Relaxed structures from a DFT study of PtCl2(CO)2 adsorbed on Si-terminated PtSi(011) (axes b < a < c) precovered with 5.7 Cl per nm²

They can include metastable forms and reference structures, such as a clean host or a free molecule. Learned potentials proposed many of the starting structures, and made any amorphous part.

A slab (C2Cl11O2Pt49Si48), relaxed in rev-vdW-DF2 with the first 48 atoms held:
112
Lattice="13.2958 0 0 -5.9615 11.8844 0 0 0 27.5" pbc="T T F"
Si 6.135 1.099 6
Si 12.101 1.52 6
Si 1.321 4.07 6
Si 7.286 4.491 6
Si -3.494 7.041 6
Si 2.472 7.462 6
Si 4.988 10.012 6
Si -2.342 10.433 6
Pt 3.877 0.831 6.859
Pt 8.06 2.352 6.859
Pt -0.938 3.802 6.859
Pt 3.245 5.323 6.859
Pt 7.544 6.773 6.859
Pt -1.569 8.294 6.859
Pt 2.729 9.744 6.859
Pt 6.912 11.265 6.859
Pt 10.164 0.376 7.21
Pt 1.167 1.826 7.21
Pt 5.35 3.347 7.21
Pt 9.648 4.797 7.21
Pt 0.535 6.318 7.21
Pt 4.834 7.768 7.21
Pt -4.279 9.289 7.21
Pt 0.019 10.739 7.21
Si 7.906 0.108 8.069
Si 10.422 2.658 8.069
Si 3.091 3.079 8.069
Si 5.607 5.629 8.069
Si -1.723 6.051 8.069
Si 0.793 8.601 8.069
Si 6.758 9.022 8.069
Si -4.021 11.572 8.069
Si 4.608 0.151 9.099
Si 7.124 2.701 9.099
Si -0.206 3.122 9.099
Si 2.31 5.672 9.099
Si 8.275 6.093 9.099
Si -2.505 8.643 9.099
Si 3.461 9.065 9.099
Si 5.977 11.615 9.099
Pt 0.567 0.984 9.958
Pt 4.866 2.433 9.958
Pt 9.049 3.955 9.958
Pt 0.051 5.405 9.958
Pt 4.234 6.926 9.958
Pt 8.533 8.376 9.958
Pt -0.58 9.897 9.958
Pt 3.719 11.347 9.958
Pt 6.944 0.465 10.307
Pt 11.178 1.955 10.263
Pt 2.126 3.441 10.275
Pt 6.367 4.926 10.264
Pt -2.674 6.424 10.29
Pt 1.542 7.913 10.257
Pt 5.789 9.383 10.268
Pt -3.275 10.866 10.258
Si 2.854 1.295 11.07
Si 8.942 1.643 11.091
Si -1.955 4.266 11.082
Si 4.126 4.617 11.079
Si 6.528 7.237 11.081
Si -0.7 7.613 11.136
Si 1.697 10.201 11.107
Si 7.781 10.558 11.08
Si -1.602 10.123 12.225
Si -0.452 1.206 12.296
Si 5.533 1.624 12.285
Si 8.041 4.194 12.283
Si 0.719 4.538 12.271
Si 3.225 7.145 12.26
Si 9.213 7.565 12.297
Si 4.394 10.539 12.293
Pt 0.86 6.813 12.892
Pt -3.939 9.87 13.041
Pt 10.501 0.969 13.056
Pt 1.552 2.371 13.067
Pt 5.701 3.932 13.066
Pt 10.038 5.383 13.076
Pt 5.217 8.32 13.058
Pt 0.356 11.283 13.137
Pt 3.579 0.422 13.152
Pt 7.827 1.904 13.175
Pt -1.245 3.389 13.17
Pt 3.032 4.848 13.17
Pt 7.248 6.364 13.174
Pt 2.464 9.37 13.159
Pt 6.688 10.799 13.174
Pt -1.767 7.903 13.285
Si 1.307 0.142 14.112
Si 3.81 2.709 14.115
Si 9.778 3.14 14.095
Si -0.995 5.726 14.099
Si 4.967 6.093 14.107
Si 7.477 8.656 14.115
Si 2.632 11.642 14.115
Si -0.321 9.426 14.526
Cl 1.345 8.503 15.555
Cl 0.958 0.311 16.124
Cl 4.162 2.428 16.127
Cl 9.319 3.396 16.108
Cl -0.535 5.371 16.085
Cl 4.552 6.302 16.12
Cl 7.833 8.401 16.13
Cl 3.065 11.469 16.128
Cl -1.409 10.113 16.161
Cl 0.363 2.722 18.755
Cl 5.917 11.839 18.797
Pt 11.428 2.204 18.981
C 11.159 4.065 19.123
C 9.626 1.677 19.157
O -2.282 5.193 19.212
O 8.541 1.34 19.265

A slab (C2Cl11O2Pt49Si48), relaxed in rev-vdW-DF2 with the first 48 atoms held:
112
Lattice="13.2958 0 0 -5.9615 11.8844 0 0 0 27.5" pbc="T T F"
Si 6.135 1.099 6
Si 12.101 1.52 6
Si 1.321 4.07 6
Si 7.286 4.491 6
Si -3.494 7.041 6
Si 2.472 7.462 6
Si 4.988 10.012 6
Si -2.342 10.433 6
Pt 3.877 0.831 6.859
Pt 8.06 2.352 6.859
Pt -0.938 3.802 6.859
Pt 3.245 5.323 6.859
Pt 7.544 6.773 6.859
Pt -1.569 8.294 6.859
Pt 2.729 9.744 6.859
Pt 6.912 11.265 6.859
Pt 10.164 0.376 7.21
Pt 1.167 1.826 7.21
Pt 5.35 3.347 7.21
Pt 9.648 4.797 7.21
Pt 0.535 6.318 7.21
Pt 4.834 7.768 7.21
Pt -4.279 9.289 7.21
Pt 0.019 10.739 7.21
Si 7.906 0.108 8.069
Si 10.422 2.658 8.069
Si 3.091 3.079 8.069
Si 5.607 5.629 8.069
Si -1.723 6.051 8.069
Si 0.793 8.601 8.069
Si 6.758 9.022 8.069
Si -4.021 11.572 8.069
Si 4.608 0.151 9.099
Si 7.124 2.701 9.099
Si -0.206 3.122 9.099
Si 2.31 5.672 9.099
Si 8.275 6.093 9.099
Si -2.505 8.643 9.099
Si 3.461 9.065 9.099
Si 5.977 11.615 9.099
Pt 0.567 0.984 9.958
Pt 4.866 2.433 9.958
Pt 9.049 3.955 9.958
Pt 0.051 5.405 9.958
Pt 4.234 6.926 9.958
Pt 8.533 8.376 9.958
Pt -0.58 9.897 9.958
Pt 3.719 11.347 9.958
Pt 6.938 0.468 10.263
Pt 11.182 1.976 10.291
Pt 2.126 3.429 10.259
Pt 6.362 4.927 10.274
Pt -2.674 6.412 10.258
Pt 1.543 7.901 10.306
Pt 5.788 9.386 10.263
Pt -3.264 10.867 10.271
Si 2.856 1.29 11.082
Si 8.932 1.649 11.083
Si -1.939 4.274 11.137
Si 4.118 4.618 11.07
Si 6.517 7.244 11.072
Si -0.699 7.577 11.108
Si 1.702 10.215 11.092
Si 7.782 10.566 11.079
Si 0.712 4.591 12.226
Si -0.464 1.231 12.297
Si 5.522 1.62 12.294
Si 7.977 4.16 12.27
Si 3.208 7.158 12.284
Si 9.183 7.571 12.257
Si -1.604 10.137 12.293
Si 4.381 10.558 12.286
Pt 9.944 5.309 12.898
Pt 1.534 2.39 13.046
Pt 10.511 0.987 13.082
Pt 5.665 3.933 13.068
Pt 0.87 6.863 13.13
Pt 5.197 8.345 13.059
Pt -3.956 9.879 13.062
Pt 0.4 11.303 13.053
Pt 3.563 0.419 13.18
Pt 7.828 1.892 13.169
Pt 3.014 4.872 13.154
Pt 7.212 6.366 13.16
Pt -1.784 7.89 13.163
Pt 2.437 9.338 13.176
Pt 6.678 10.818 13.173
Pt -1.201 3.451 13.284
Si 1.29 0.165 14.107
Si 3.787 2.714 14.113
Si 9.804 3.162 14.108
Si 4.953 6.107 14.111
Si 7.456 8.654 14.092
Si 0.177 9.057 14.114
Si 2.658 11.637 14.114
Si -0.494 5.433 14.523
Cl -2.067 6.511 15.541
Cl 0.884 0.385 16.132
Cl 4.099 2.489 16.14
Cl 9.306 3.41 16.096
Cl 4.548 6.308 16.122
Cl 7.822 8.325 16.101
Cl -0.136 9.325 16.134
Cl 3.027 11.379 16.127
Cl 0.603 4.772 16.162
O -1.932 11.583 18.242
C -2.644 10.746 18.549
Cl -1.901 8.015 19.038
Pt -3.784 9.335 19.064
C 7.898 10.311 19.118
O 6.906 10.874 19.16
Cl 8.225 7.53 19.685

A slab (C2Cl11O2Pt49Si48), relaxed in rev-vdW-DF2 with the first 48 atoms held:
112
Lattice="13.2958 0 0 -5.9615 11.8844 0 0 0 27.5" pbc="T T F"
Si 6.135 1.099 6
Si 12.101 1.52 6
Si 1.321 4.07 6
Si 7.286 4.491 6
Si -3.494 7.041 6
Si 2.472 7.462 6
Si 4.988 10.012 6
Si -2.342 10.433 6
Pt 3.877 0.831 6.859
Pt 8.06 2.352 6.859
Pt -0.938 3.802 6.859
Pt 3.245 5.323 6.859
Pt 7.544 6.773 6.859
Pt -1.569 8.294 6.859
Pt 2.729 9.744 6.859
Pt 6.912 11.265 6.859
Pt 10.164 0.376 7.21
Pt 1.167 1.826 7.21
Pt 5.35 3.347 7.21
Pt 9.648 4.797 7.21
Pt 0.535 6.318 7.21
Pt 4.834 7.768 7.21
Pt -4.279 9.289 7.21
Pt 0.019 10.739 7.21
Si 7.906 0.108 8.069
Si 10.422 2.658 8.069
Si 3.091 3.079 8.069
Si 5.607 5.629 8.069
Si -1.723 6.051 8.069
Si 0.793 8.601 8.069
Si 6.758 9.022 8.069
Si -4.021 11.572 8.069
Si 4.608 0.151 9.099
Si 7.124 2.701 9.099
Si -0.206 3.122 9.099
Si 2.31 5.672 9.099
Si 8.275 6.093 9.099
Si -2.505 8.643 9.099
Si 3.461 9.065 9.099
Si 5.977 11.615 9.099
Pt 0.567 0.984 9.958
Pt 4.866 2.433 9.958
Pt 9.049 3.955 9.958
Pt 0.051 5.405 9.958
Pt 4.234 6.926 9.958
Pt 8.533 8.376 9.958
Pt -0.58 9.897 9.958
Pt 3.719 11.347 9.958
Pt 1.554 7.889 10.25
Pt 5.784 9.389 10.246
Pt 6.971 0.449 10.26
Pt 11.17 1.951 10.253
Pt 2.129 3.451 10.26
Pt 6.345 4.934 10.285
Pt -2.671 6.381 10.285
Pt -3.289 10.899 10.281
Si 2.867 1.308 11.11
Si 8.921 1.685 11.073
Si 4.094 4.628 11.114
Si 6.517 7.253 11.064
Si -0.696 7.595 11.062
Si 1.759 10.177 11.146
Si -1.962 4.233 11.182
Si 7.742 10.591 11.164
Si 5.531 1.648 12.175
Si 8.04 4.21 12.239
Si 9.225 7.56 12.248
Si -1.596 10.164 12.235
Si -0.489 1.242 12.273
Si 0.725 4.616 12.271
Si 3.199 7.212 12.296
Si 4.437 10.577 12.312
Pt 1.533 2.327 12.896
Pt 10.489 1.048 12.951
Pt 0.841 6.963 13.013
Pt 5.252 8.34 12.995
Pt -3.888 9.892 13.031
Pt 0.383 11.346 12.995
Pt 7.768 1.981 13.133
Pt 5.666 3.93 13.055
Pt 9.992 5.363 13.138
Pt 7.264 6.371 13.132
Pt -1.811 7.879 13.143
Pt 3.664 0.482 13.225
Pt 3.028 4.969 13.189
Pt -1.188 3.511 13.301
Pt 2.463 9.415 13.337
Pt 6.761 10.852 13.351
Si 2.626 11.756 14.032
Si 5.022 6.093 14.117
Si 7.567 8.628 14.075
Si 0.092 9.168 14.083
Si 1.455 0.163 14.166
Si -1.056 5.798 14.164
Si 4.33 2.5 14.469
Si 9.417 3.313 14.466
Cl -0.424 2.67 15.549
Cl 2.806 3.606 15.54
Cl 2.915 8.71 15.63
Pt 10.568 1.527 15.659
Cl 5.785 11.057 15.694
C 8.898 0.302 15.873
Cl 8.334 4.271 16.011
Cl -0.437 9.447 16.046
Cl 5.395 1.765 16.094
Cl 7.947 8.313 16.07
Cl 1.646 0.164 16.221
Cl -0.77 5.882 16.201
Cl 5.02 6.14 16.169
O 8.347 0.082 16.898
C 10.479 2.175 17.45
O 10.43 2.621 18.499

A slab (C2Cl11O2Pt49Si48), relaxed in rev-vdW-DF2 with the first 48 atoms held:
112
Lattice="13.2958 0 0 -5.9615 11.8844 0 0 0 27.5" pbc="T T F"
Si 6.135 1.099 6
Si 12.101 1.52 6
Si 1.321 4.07 6
Si 7.286 4.491 6
Si -3.494 7.041 6
Si 2.472 7.462 6
Si 4.988 10.012 6
Si -2.342 10.433 6
Pt 3.877 0.831 6.859
Pt 8.06 2.352 6.859
Pt -0.938 3.802 6.859
Pt 3.245 5.323 6.859
Pt 7.544 6.773 6.859
Pt -1.569 8.294 6.859
Pt 2.729 9.744 6.859
Pt 6.912 11.265 6.859
Pt 10.164 0.376 7.21
Pt 1.167 1.826 7.21
Pt 5.35 3.347 7.21
Pt 9.648 4.797 7.21
Pt 0.535 6.318 7.21
Pt 4.834 7.768 7.21
Pt -4.279 9.289 7.21
Pt 0.019 10.739 7.21
Si 7.906 0.108 8.069
Si 10.422 2.658 8.069
Si 3.091 3.079 8.069
Si 5.607 5.629 8.069
Si -1.723 6.051 8.069
Si 0.793 8.601 8.069
Si 6.758 9.022 8.069
Si -4.021 11.572 8.069
Si 4.608 0.151 9.099
Si 7.124 2.701 9.099
Si -0.206 3.122 9.099
Si 2.31 5.672 9.099
Si 8.275 6.093 9.099
Si -2.505 8.643 9.099
Si 3.461 9.065 9.099
Si 5.977 11.615 9.099
Pt 0.567 0.984 9.958
Pt 4.866 2.433 9.958
Pt 9.049 3.955 9.958
Pt 0.051 5.405 9.958
Pt 4.234 6.926 9.958
Pt 8.533 8.376 9.958
Pt -0.58 9.897 9.958
Pt 3.719 11.347 9.958
Pt 6.939 0.468 10.261
Pt 11.182 1.976 10.289
Pt 2.125 3.431 10.258
Pt 6.362 4.928 10.278
Pt -2.674 6.412 10.258
Pt 1.543 7.901 10.308
Pt 5.788 9.385 10.264
Pt -3.264 10.865 10.268
Si 2.854 1.29 11.076
Si 8.932 1.649 11.082
Si -1.938 4.274 11.136
Si 4.118 4.618 11.069
Si 6.519 7.244 11.079
Si -0.698 7.576 11.108
Si 1.701 10.215 11.094
Si 7.781 10.566 11.08
Si 0.713 4.595 12.225
Si -0.465 1.229 12.296
Si 5.522 1.621 12.293
Si 7.977 4.163 12.271
Si 3.207 7.161 12.284
Si 9.181 7.57 12.26
Si -1.604 10.135 12.293
Si 4.378 10.555 12.287
Pt 9.947 5.309 12.896
Pt 1.533 2.39 13.04
Pt 10.51 0.985 13.077
Pt 5.667 3.934 13.075
Pt 0.87 6.863 13.139
Pt 5.198 8.345 13.063
Pt -3.959 9.879 13.055
Pt 0.398 11.305 13.05
Pt 3.558 0.418 13.168
Pt 7.827 1.893 13.167
Pt 3.015 4.873 13.154
Pt 7.215 6.368 13.173
Pt -1.785 7.889 13.161
Pt 2.433 9.339 13.181
Pt 6.676 10.818 13.171
Pt -1.197 3.449 13.281
Si 1.288 0.165 14.112
Si 3.783 2.711 14.101
Si 9.81 3.16 14.099
Si 4.952 6.108 14.104
Si 7.458 8.659 14.104
Si 0.171 9.06 14.12
Si 2.654 11.64 14.118
Si -0.485 5.424 14.527
Cl -2.059 6.497 15.556
Cl 0.9 0.371 16.125
Cl 4.081 2.432 16.121
Cl 9.324 3.374 16.092
Cl 4.519 6.329 16.123
Cl 7.827 8.393 16.121
Cl -0.166 9.361 16.132
Cl 3.013 11.391 16.13
Cl 0.617 4.759 16.165
O 7.646 5.606 18.209
C 6.867 4.835 18.529
Cl 7.339 2.025 18.862
Pt 5.616 3.534 19.072
C 4.121 4.669 19.254
O 3.197 5.331 19.36
Cl 4.187 1.855 19.735

A slab (C2Cl11O2Pt49Si48), relaxed in rev-vdW-DF2 with the first 48 atoms held:
112
Lattice="13.2958 0 0 -5.9615 11.8844 0 0 0 27.5" pbc="T T F"
Si 6.135 1.099 6
Si 12.101 1.52 6
Si 1.321 4.07 6
Si 7.286 4.491 6
Si -3.494 7.041 6
Si 2.472 7.462 6
Si 4.988 10.012 6
Si -2.342 10.433 6
Pt 3.877 0.831 6.859
Pt 8.06 2.352 6.859
Pt -0.938 3.802 6.859
Pt 3.245 5.323 6.859
Pt 7.544 6.773 6.859
Pt -1.569 8.294 6.859
Pt 2.729 9.744 6.859
Pt 6.912 11.265 6.859
Pt 10.164 0.376 7.21
Pt 1.167 1.826 7.21
Pt 5.35 3.347 7.21
Pt 9.648 4.797 7.21
Pt 0.535 6.318 7.21
Pt 4.834 7.768 7.21
Pt -4.279 9.289 7.21
Pt 0.019 10.739 7.21
Si 7.906 0.108 8.069
Si 10.422 2.658 8.069
Si 3.091 3.079 8.069
Si 5.607 5.629 8.069
Si -1.723 6.051 8.069
Si 0.793 8.601 8.069
Si 6.758 9.022 8.069
Si -4.021 11.572 8.069
Si 4.608 0.151 9.099
Si 7.124 2.701 9.099
Si -0.206 3.122 9.099
Si 2.31 5.672 9.099
Si 8.275 6.093 9.099
Si -2.505 8.643 9.099
Si 3.461 9.065 9.099
Si 5.977 11.615 9.099
Pt 0.567 0.984 9.958
Pt 4.866 2.433 9.958
Pt 9.049 3.955 9.958
Pt 0.051 5.405 9.958
Pt 4.234 6.926 9.958
Pt 8.533 8.376 9.958
Pt -0.58 9.897 9.958
Pt 3.719 11.347 9.958
Pt 6.94 0.458 10.259
Pt 11.177 1.957 10.278
Pt 2.14 3.441 10.257
Pt 6.357 4.931 10.308
Pt -2.693 6.414 10.263
Pt 1.551 7.896 10.269
Pt 5.791 9.381 10.261
Pt -3.261 10.889 10.289
Si 2.876 1.303 11.135
Si 8.933 1.646 11.068
Si -1.962 4.272 11.078
Si 4.115 4.606 11.109
Si 6.515 7.244 11.094
Si -0.7 7.595 11.08
Si 1.707 10.204 11.081
Si 7.785 10.563 11.081
Si 5.527 1.622 12.225
Si -0.504 1.193 12.273
Si 8.02 4.191 12.282
Si 0.7 4.599 12.26
Si 3.209 7.166 12.294
Si 9.193 7.585 12.286
Si -1.609 10.143 12.297
Si 4.375 10.536 12.294
Pt 1.466 2.339 12.895
Pt 0.387 11.304 13.047
Pt 10.481 0.964 13.075
Pt 5.683 3.893 13.137
Pt 10.013 5.377 13.059
Pt 0.856 6.909 13.056
Pt 5.211 8.334 13.052
Pt -3.932 9.899 13.076
Pt 7.827 1.9 13.15
Pt -1.267 3.399 13.173
Pt 3.029 4.918 13.162
Pt 7.247 6.368 13.181
Pt -1.805 7.848 13.172
Pt 2.414 9.334 13.176
Pt 6.68 10.805 13.164
Pt 3.617 0.478 13.28
Si 1.328 0.188 14.102
Si 9.761 3.141 14.095
Si -1.023 5.688 14.102
Si 4.985 6.088 14.118
Si 7.47 8.669 14.114
Si 0.142 9.078 14.114
Si 2.64 11.627 14.112
Si 4.32 2.457 14.524
Cl 2.747 3.524 15.554
Cl 0.827 0.421 16.079
Cl 9.276 3.388 16.101
Cl -0.635 5.402 16.114
Cl 4.651 6.38 16.135
Cl 7.832 8.422 16.129
Cl -0.252 9.28 16.129
Cl 2.969 11.386 16.136
Cl 5.423 1.79 16.161
Cl 0.258 2.746 18.788
Cl 5.846 11.841 18.785
Pt 11.325 2.198 18.981
C 9.528 1.648 19.125
C 11.03 4.054 19.133
O 8.445 1.298 19.211
O -2.426 5.18 19.227

A slab (C2Cl11O2Pt49Si48), relaxed in rev-vdW-DF2 with the first 48 atoms held:
112
Lattice="13.2958 0 0 -5.9615 11.8844 0 0 0 27.5" pbc="T T F"
Si 6.135 1.099 6
Si 12.101 1.52 6
Si 1.321 4.07 6
Si 7.286 4.491 6
Si -3.494 7.041 6
Si 2.472 7.462 6
Si 4.988 10.012 6
Si -2.342 10.433 6
Pt 3.877 0.831 6.859
Pt 8.06 2.352 6.859
Pt -0.938 3.802 6.859
Pt 3.245 5.323 6.859
Pt 7.544 6.773 6.859
Pt -1.569 8.294 6.859
Pt 2.729 9.744 6.859
Pt 6.912 11.265 6.859
Pt 10.164 0.376 7.21
Pt 1.167 1.826 7.21
Pt 5.35 3.347 7.21
Pt 9.648 4.797 7.21
Pt 0.535 6.318 7.21
Pt 4.834 7.768 7.21
Pt -4.279 9.289 7.21
Pt 0.019 10.739 7.21
Si 7.906 0.108 8.069
Si 10.422 2.658 8.069
Si 3.091 3.079 8.069
Si 5.607 5.629 8.069
Si -1.723 6.051 8.069
Si 0.793 8.601 8.069
Si 6.758 9.022 8.069
Si -4.021 11.572 8.069
Si 4.608 0.151 9.099
Si 7.124 2.701 9.099
Si -0.206 3.122 9.099
Si 2.31 5.672 9.099
Si 8.275 6.093 9.099
Si -2.505 8.643 9.099
Si 3.461 9.065 9.099
Si 5.977 11.615 9.099
Pt 0.567 0.984 9.958
Pt 4.866 2.433 9.958
Pt 9.049 3.955 9.958
Pt 0.051 5.405 9.958
Pt 4.234 6.926 9.958
Pt 8.533 8.376 9.958
Pt -0.58 9.897 9.958
Pt 3.719 11.347 9.958
Pt 6.938 0.468 10.262
Pt 11.182 1.975 10.289
Pt 2.126 3.43 10.261
Pt 6.362 4.928 10.276
Pt -2.674 6.411 10.255
Pt 1.544 7.901 10.308
Pt 5.788 9.386 10.265
Pt -3.264 10.868 10.269
Si 2.854 1.291 11.082
Si 8.932 1.649 11.081
Si -1.937 4.273 11.133
Si 4.118 4.618 11.072
Si 6.516 7.244 11.079
Si -0.699 7.579 11.101
Si 1.703 10.215 11.093
Si 7.782 10.565 11.082
Si 0.716 4.589 12.225
Si -0.462 1.228 12.299
Si 5.52 1.622 12.295
Si 7.973 4.162 12.27
Si 3.211 7.158 12.286
Si 9.177 7.573 12.258
Si -1.606 10.14 12.291
Si 4.382 10.554 12.287
Pt 9.944 5.309 12.888
Pt 0.398 11.304 13.05
Pt 10.511 0.984 13.08
Pt 1.533 2.39 13.051
Pt 5.664 3.934 13.071
Pt 0.87 6.864 13.135
Pt 5.199 8.344 13.066
Pt -3.958 9.881 13.056
Pt 3.56 0.421 13.178
Pt 7.826 1.89 13.165
Pt 3.014 4.873 13.158
Pt 7.214 6.368 13.169
Pt -1.787 7.888 13.151
Pt 2.435 9.337 13.179
Pt 6.678 10.817 13.175
Pt -1.202 3.447 13.283
Si 1.29 0.163 14.119
Si 3.786 2.715 14.117
Si 9.802 3.16 14.098
Si 4.954 6.106 14.117
Si 7.459 8.657 14.113
Si 0.17 9.059 14.111
Si 2.656 11.637 14.112
Si -0.509 5.435 14.503
Cl -2.094 6.518 15.521
Cl 0.895 0.358 16.133
Cl 4.101 2.478 16.141
Cl 9.288 3.42 16.082
Cl 4.548 6.306 16.129
Cl 7.855 8.363 16.111
Cl -0.185 9.355 16.123
Cl 3.018 11.384 16.128
Cl 0.573 4.79 16.18
C -1.885 4.564 18.943
Cl 8.858 5.884 18.851
Pt -2.2 6.423 18.923
Cl -2.713 8.669 18.881
O -1.716 3.435 18.952
C -0.396 6.975 18.976
O 0.687 7.331 19.009

A slab (C2Cl11O2Pt49Si48), relaxed in rev-vdW-DF2 with the first 48 atoms held:
112
Lattice="13.2958 0 0 -5.9615 11.8844 0 0 0 27.5" pbc="T T F"
Si 6.135 1.099 6
Si 12.101 1.52 6
Si 1.321 4.07 6
Si 7.286 4.491 6
Si -3.494 7.041 6
Si 2.472 7.462 6
Si 4.988 10.012 6
Si -2.342 10.433 6
Pt 3.877 0.831 6.859
Pt 8.06 2.352 6.859
Pt -0.938 3.802 6.859
Pt 3.245 5.323 6.859
Pt 7.544 6.773 6.859
Pt -1.569 8.294 6.859
Pt 2.729 9.744 6.859
Pt 6.912 11.265 6.859
Pt 10.164 0.376 7.21
Pt 1.167 1.826 7.21
Pt 5.35 3.347 7.21
Pt 9.648 4.797 7.21
Pt 0.535 6.318 7.21
Pt 4.834 7.768 7.21
Pt -4.279 9.289 7.21
Pt 0.019 10.739 7.21
Si 7.906 0.108 8.069
Si 10.422 2.658 8.069
Si 3.091 3.079 8.069
Si 5.607 5.629 8.069
Si -1.723 6.051 8.069
Si 0.793 8.601 8.069
Si 6.758 9.022 8.069
Si -4.021 11.572 8.069
Si 4.608 0.151 9.099
Si 7.124 2.701 9.099
Si -0.206 3.122 9.099
Si 2.31 5.672 9.099
Si 8.275 6.093 9.099
Si -2.505 8.643 9.099
Si 3.461 9.065 9.099
Si 5.977 11.615 9.099
Pt 0.567 0.984 9.958
Pt 4.866 2.433 9.958
Pt 9.049 3.955 9.958
Pt 0.051 5.405 9.958
Pt 4.234 6.926 9.958
Pt 8.533 8.376 9.958
Pt -0.58 9.897 9.958
Pt 3.719 11.347 9.958
Pt 2.118 3.447 10.249
Pt 6.977 0.451 10.311
Pt 11.18 1.965 10.262
Pt 6.335 4.95 10.278
Pt -2.673 6.399 10.293
Pt 1.541 7.892 10.257
Pt 5.801 9.389 10.263
Pt -3.273 10.873 10.291
Si 2.871 1.305 11.059
Si 8.936 1.667 11.122
Si -1.941 4.252 11.107
Si 6.543 7.243 11.103
Si -0.704 7.628 11.077
Si 7.778 10.561 11.098
Si 4.075 4.645 11.165
Si 1.709 10.176 11.191
Si 8.033 4.208 12.2
Si 9.209 7.585 12.192
Si -1.577 10.153 12.249
Si -0.453 1.237 12.264
Si 5.598 1.61 12.261
Si 0.789 4.618 12.295
Si 3.173 7.173 12.286
Si 4.387 10.499 12.253
Pt 10.475 0.894 12.914
Pt 5.201 8.249 12.888
Pt 1.592 2.38 12.991
Pt 5.745 3.935 13.027
Pt 0.862 6.976 12.953
Pt 3.61 0.428 13.139
Pt 9.987 5.349 13.077
Pt -1.849 7.914 13.142
Pt -3.947 9.868 13.085
Pt -1.161 3.461 13.177
Pt 7.338 6.424 13.223
Pt 6.713 10.867 13.165
Pt 0.377 11.315 13.158
Pt 7.878 1.989 13.256
Pt 2.461 9.446 13.321
Pt 3.096 4.884 13.353
Si -1.047 5.768 13.992
Si 1.34 0.167 14.086
Si 3.913 2.668 14.079
Si 5.117 6.099 14.158
Si 2.638 11.758 14.185
Si 9.369 3.496 14.493
Si 7.987 8.447 14.474
Si -0.171 9.222 14.458
Cl 11.108 2.678 15.534
Cl 6.454 9.543 15.547
Cl 3.174 8.609 15.579
Cl 2.07 5.021 15.693
Pt 0.915 7.395 15.673
C -0.722 6.125 15.844
Cl -1.236 10.197 16.012
Cl 1.033 0.492 16.102
Cl 4.287 2.349 16.078
Cl 9.07 7.751 16.109
Cl 8.264 4.057 16.153
Cl 5.245 6.133 16.216
Cl 2.967 11.82 16.224
O -1.247 5.819 16.863
C 0.787 7.998 17.476
O 0.711 8.414 18.537
